Calculated properties

Compound, Symmetry, System, Method, Remark, Result
InNiO₃, R3c, "Co-on-Ni substitution, 1 of 8 replaced", DFT-HSE06, doubtful, total magnetic moment per cell 7 μ_B
trigonal Se, P3121, "Mo substituting for Se, 1.85% Mo", r2SCAN+rVV10, -, total magnetic moment per cell 2 μ_B; maximum spin magnetic moment on a single atom 1.372 μ_B
LiNbO3-type zinc metatitanate, R3c, "Ta-on-Ti substitution, 1 of 14 replaced", optB88-vdW, -, total magnetic moment per cell 0.999 μ_B; maximum spin magnetic moment on a single atom 0.131 μ_B
BaCuCoF6, C2, "neutral F vacancy (site 3 of 3), 27-atom cell", DFT-r2SCAN, -, total magnetic moment per cell 11 μ_B; maximum spin magnetic moment on a single atom 2.709 μ_B
Ca3Gd4O9, R3, "Lu substituting for Ca (site 2 of 3), 1 in 6", MVS, doubtful, total magnetic moment per cell 55.25 μ_B; maximum spin magnetic moment on a single atom 6.742 μ_B
thortveitite-type scandium pyrogermanate, -, "Er-on-Sc substitution, 1 of 6 replaced", DFT-PBEsol, -, total magnetic moment per cell 3 μ_B; maximum spin magnetic moment on a single atom 2.872 μ_B
InAl₅AsSb₅, P3m1, "Pb-on-Al substitution (site 1 of 5), 1 of 20 replaced", DFT-PBEsol, "doubtful: the moment doesn't fit the electron count, so bands are partly filled on this k-mesh", total magnetic moment per cell 0.555 μ_B; maximum spin magnetic moment on a single atom 0.063 μ_B
BaSrAl4O8, P-31m, "neutral Al interstitial, 42-atom cell", DFT-r2SCAN, -, total magnetic moment per cell 1 μ_B; maximum spin magnetic moment on a single atom 0.099 μ_B
NaMnGe2O6, C2/c, "N substituting for O (4-fold site), 8.33% N", DFT-PBEsol, -, total magnetic moment per cell 7 μ_B; maximum spin magnetic moment on a single atom 3.154 μ_B
Al₂SiO₅, Pnnm, "Ga-on-Si substitution, 1 of 4 replaced", MS2, -, total magnetic moment per cell 1 μ_B; maximum spin magnetic moment on a single atom 0.513 μ_B
ordered In₀.₂₅Al₀.₇₅N, Pm, "C-on-N substitution (site 4 of 4), C doping level: 6.25%", DFT-r2SCAN, -, total magnetic moment per cell 0.999 μ_B; maximum spin magnetic moment on a single atom 0.314 μ_B
Sr₂AgO₂Br, R3̄m, "Pb-on-Ag substitution, 1 of 4 replaced", DFT-r2SCAN, -, total magnetic moment per cell 1 μ_B; maximum spin magnetic moment on a single atom 0.084 μ_B
Ba₃Zr₂PbO₉, P3̄m1, "Sc-on-Zr substitution, 1 of 6 replaced", DFT-PBEsol, -, total magnetic moment per cell 0.996 μ_B; maximum spin magnetic moment on a single atom 0.065 μ_B
wolframite-type scandium tantalate, -, "vanadium-on-Sc substitution, 1 of 4 replaced", r2SCAN+D3(BJ), -, total magnetic moment per cell 2 μ_B; maximum spin magnetic moment on a single atom 1.647 μ_B
orthorhombic copper germanate, Pmma, "Bi-on-Ge substitution, Bi doping level: 12.5%", DFT (LDA), not the ground state; doubtful, total magnetic moment per cell 0.001 μ_B; maximum spin magnetic moment on a single atom 0.001 μ_B
LaSb₅O₁₂, R3̄m, "Pb-on-Sb substitution (6-fold site), 1 of 10 replaced", DFT-PBEsol, -, total magnetic moment per cell 0.903 μ_B; maximum spin magnetic moment on a single atom 0.057 μ_B
RhGaSe3, -, "Zn substituting for Ga in a sheet, 1 in 4", EV93, "doubtful: the moment doesn't fit the electron count, so bands are partly filled on this k-mesh", total magnetic moment per cell 0.673 μ_B; maximum spin magnetic moment on a single atom 0.081 μ_B
β-gallium(II) sulfide, P6₃/mmc, "Mn-on-Ga substitution, 1 of 16 replaced", rVV10, -, total magnetic moment per cell 4 μ_B; maximum spin magnetic moment on a single atom 3.588 μ_B
beta-bismuth tantalate, -, "Mo-on-Bi substitution (site 2 of 2), 1 of 4 replaced", WC, -, total magnetic moment per cell 3 μ_B; maximum spin magnetic moment on a single atom 2.331 μ_B
Pb₆S₅Se, P3̄m1, "N-on-S substitution (site 2 of 3), 1 of 15 replaced", DFT-PBEsol, doubtful, total magnetic moment per cell 0.392 μ_B; maximum spin magnetic moment on a single atom 0.040 μ_B
Ga6AlCN6, C2, middle pair, DFT-r2SCAN, "doubtful: the moment doesn't fit the electron count, so bands are partly filled on this k-mesh", total magnetic moment per cell 1.803 μ_B; maximum spin magnetic moment on a single atom 0.343 μ_B
Y2VO5, C2/c, "Nb substituting for V, 1 in 4", mTASK, -, total magnetic moment per cell 4 μ_B; maximum spin magnetic moment on a single atom 1.926 μ_B
MgCdZn₆S₈, P4̄2m, "neutral Zn-site vacancy (site 2 of 3), periodic cell with 32 atoms", SOGGA, "doubtful: the moment doesn't fit the electron count, so bands are partly filled on this k-mesh", total magnetic moment per cell 0.840 μ_B; maximum spin magnetic moment on a single atom 0.140 μ_B
RaSrHfSnO₆, F4̄3m, "Bi-on-Hf substitution, 1 of 4 replaced", DFT-PBEsol, -, total magnetic moment per cell 0.925 μ_B; maximum spin magnetic moment on a single atom 0.196 μ_B
Cd₄Zn₃Te₇, Imm2, "neutral Cu in an interstitial position, periodic cell with 28 atoms", DFT-r2SCAN, "doubtful: the moment doesn't fit the electron count, so bands are partly filled on this k-mesh", total magnetic moment per cell 0.778 μ_B; maximum spin magnetic moment on a single atom 0.146 μ_B
CaTiF6, R-3, "Ta substituting for Ti, 1 in 4", DFT-r2SCAN, doubtful, total magnetic moment per cell 1 μ_B
PbGe2F6, C2/m, "neutral F vacancy (site 1 of 2), 36-atom cell", DFT (LDA), -, total magnetic moment per cell 1 μ_B; maximum spin magnetic moment on a single atom 0.116 μ_B
LaTl₂BiSe₄, P2/m, "neutral Bi-site vacancy, periodic cell with 32 atoms", DFT-r2SCAN, "doubtful: the moment doesn't fit the electron count, so bands are partly filled on this k-mesh", total magnetic moment per cell 0.666 μ_B; maximum spin magnetic moment on a single atom 0.093 μ_B
ordered Mg₀.₂₅Zn₀.₇₅S, Cm, "Ga-on-Zn substitution (site 1 of 3), 1 of 12 replaced", r2SCAN+D4, "doubtful: the moment doesn't fit the electron count, so bands are partly filled on this k-mesh", total magnetic moment per cell 0.778 μ_B; maximum spin magnetic moment on a single atom 0.210 μ_B
Ti3InN, Pm-3m, "Si substituting for Ti, 1 in 24", optPBE-vdW, "doubtful: the moment doesn't fit the electron count, so bands are partly filled on this k-mesh", total magnetic moment per cell 3.071 μ_B; maximum spin magnetic moment on a single atom 0.180 μ_B
Cd₇Se₆Te, I4̄m2, "P-on-Se substitution (site 2 of 3), 1 of 12 replaced", DFT-PBEsol, doubtful, total magnetic moment per cell 0.282 μ_B; maximum spin magnetic moment on a single atom 0.085 μ_B
HgIn₂S₄ (mercury indium sulfide), I4₁/amd, "neutral In-site vacancy, periodic cell with 28 atoms", PBEsol+SOC, "doubtful: the moment doesn't fit the electron count, so bands are partly filled on this k-mesh", total magnetic moment per cell 1.758 μ_B; maximum spin magnetic moment on a single atom 0.196 μ_B; maximum absolute site-resolved orbital moment m_orb 0.006 μ_B